Computed values

- CCaCuN in No. 129: MACE-MPA-0 (machine-learned potential) elastic stiffness constant C44 63.38 GPa, Poisson's ratio from the Hill-averaged bulk and shear moduli 0.282, speed of sound (longitudinal, polycrystalline) 6.579 km/s, polycrystalline transverse sound velocity 3.626 km/s, Debye temperature derived from elastic moduli 526.7 K